According to LDA, K4Cl2IBr (space group P2/m) (1 + 1 superlattice) has a mean distance from Br to its 6 nearest neighbours of 3.233 Å and a mean distance from I to its 6 nearest neighbours of 3.308 Å.